Calculated properties

1. Au$_2$Zr (I4/mmm, #139): DFT (PBEsol) density 14.72 g/cm³, mean distance to the nearest neighbour 2.883 Å, lattice constant a 3.541 Å, lattice constant c 8.733 Å, mean distance from the Zr site to its 10 nearest neighbours 2.903 Å [experiment: a = 3.544, c = 8.732 Å (MoSi2 type)]
2. Si$_3$Sn (Cm, #8), +1.5% isotropic strain within the (001) plane: DFT (PBEsol) (remark: without LO-TO splitting) top optical phonon 470 cm⁻¹
3. CCrN$_2$Nb$_2$ (Immm, #71), -3% isotropic strain within the (010) plane: PBEsol+SOC density of states within about 0.4 eV of the Fermi level 0.483 states/eV per atom, largest spin moment on one atom 2.080 μB, largest orbital moment on one atom, in size 0.014 μB
4. Mg$_6$O$_8$Sn (Fm-3m, #225): PBEsol+D3(BJ) (remark: without LO-TO splitting) top optical phonon 623 cm⁻¹